DFT results

crystal	space group	theory	result
Co2Ta2Ti3	C2/m	r2SCAN	net magnetic moment 0.08 μB/atom
AgLa3O	Pnma	r2SCAN+rVV10	electrons per atom (filled shells, O 2p) 4.7; band centre from the Fermi level (filled shells, O 2p) -5.21 eV
SnRu4Sc5	P4/mmm	r2SCAN	electrons per atom (filled shells, Sc 3d) 1.8; band centre from the Fermi level (filled shells, Sc 3d) -1.88 eV; electrons per atom (filled shells, Ru 4d) 7.5; band centre from the Fermi level (filled shells, Ru 4d) -1.77 eV; electrons per atom (filled shells, Sn 5s) 1.4; band centre from the Fermi level (filled shells, Sn 5s) -7.86 eV
CaNi2Zn3	P6/mmm	r2SCAN	resistivity times mean free path along worst axis 14.2 ×10⁻¹⁶ Ω m²
SrLaBi	I4/mmm	r2SCAN+rVV10	wavelength (dip in reflectance) 690 nm; reflectance (dip in reflectance) 33 %
AgMgLa3	Cmcm	r2SCAN	magnetisation 0.039 T; spin polarisation at Fermi level 5 %
LiNiSO4F	P-1	r2SCAN+U	hole mass (at 18° from the normal to the bc plane) 4.4 m_e; hole mass (at 14° from b) 7.7 m_e; hole mass (at 18° from c) 13 m_e
Co5Mn3	Cmmm	r2SCAN	mean Bader charge (Mn) 0.45 e; mean Bader charge (Co) -0.27 e
TlZnPO4	P21	r2SCAN shifted to the HSE06 gap	refractive index at long wavelengths 1.81; electronic permittivity 3.26; refractive index at 589 nm 1.84; birefringence at long wavelengths 0.008; birefringence at 589 nm 0.010; Abbe number 36
Au2Pd7Mn2	Imm2	r2SCAN	nearest neighbours (Mn–Pd) 2.60 Å; nearest neighbours (Pd–Au) 2.71 Å; nearest neighbours (Pd–Pd) 2.73 Å
Cu3La2Si	Fmmm	r2SCAN	elastic constant (C11) 85.3 GPa; elastic constant (C12) 60.5 GPa; elastic constant (C13) 67.0 GPa; elastic constant (C22) 124 GPa; elastic constant (C23) 64.5 GPa; elastic constant (C33) 122 GPa
TiZrAs	I4/mmm	r2SCAN	electrons per atom (filled shells, Zr 4d) 3.2; band centre from the Fermi level (filled shells, Zr 4d) -2.33 eV; electrons per atom (filled shells, Ti 3d) 3.0; band centre from the Fermi level (filled shells, Ti 3d) -1.45 eV; electrons per atom (filled shells, As 4s) 1.5; band centre from the Fermi level (filled shells, As 4s) -12.10 eV